Computed values

Task: estimate the ωB97X-D3(BJ) result for gaseous MoO(SiH3)F3.
Answer: dipole moment μ 1.50 D

Task: estimate the PBE0-D3(BJ) result for gaseous [Ba(OtBu)2]2.
Answer: electric dipole moment 8.29 D, HOMO eigenvalue -5.69 eV, theoretical HOMO-LUMO energy gap 4.63 eV, ZPE 1304.9 kJ/mol, standard-state entropy at 298 K 858 J/(mol K) and strongest IR band position (harmonic) 3115 1/cm

Task: estimate the ωB97M-V without VV10//ωB97X-D3(BJ) result for gaseous RuCpH(CO) (name: carbonyl(cyclopentadienyl)hydridoruthenium).
Answer: μ 2.81 D

Task: estimate the ωB97X-D3(BJ) result for gaseous PtH(CH3)Cl2(CO)2.
Answer: dipole moment μ 2.11 D

Task: estimate the ωB97M-V without VV10//ωB97X-D3(BJ) result for gaseous Rh(acac) (name: (acetylacetonato)rhodium) (remark: a ground state's spin is unsure; spin-contaminated).
Answer: μ 0.72 D

Task: estimate the ωB97X-D3(BJ) result for gaseous RhH(SiH3)(acac)(cod) (acac: acetylacetonate, cod: 1,5-cyclooctadiene) (remark: a species has a lower, rearranged form).
Answer: dipole moment μ 3.40 D

Q: What does ωB97X-D3(BJ) give for gaseous Ir(cyclo[C(CH2CH2)CHCHCHCH])(chd) (chd: 1,3-cyclohexadiene)?
A: The dipole moment μ is 1.18 D.

Q: What does ωB97M-V without VV10//ωB97X-D3(BJ) give for gaseous EtCHO (name: propanal)?
A: The μ is 2.76 D and the isotropic static electronic polarizability is 6.23 Å3.

Q: What does ωB97X-D3(BJ) give for gaseous Rh(CH3)Cl2?
A: The dipole moment μ is 1.52 D.

Task: estimate the ωB97M-V without VV10//ωB97X-D3(BJ) result for gaseous Ge(NH2) (name: amidogermanium).
Answer: μ 1.31 D

Task: estimate the PBE0-D3(BJ) result for gaseous [Bi(OMe)3]2.
Answer: electric dipole moment 0.01 D, HOMO eigenvalue -7.29 eV, theoretical HOMO-LUMO energy gap 6.26 eV, ZPE 655.3 kJ/mol, standard-state entropy at 298 K 697 J/(mol K) and strongest IR band position (harmonic) 447 1/cm

Task: estimate the ωB97M-V without VV10//ωB97X-D3(BJ) result for gaseous Al(NH2)2 (name: diamidoaluminium).
Answer: μ 0.55 D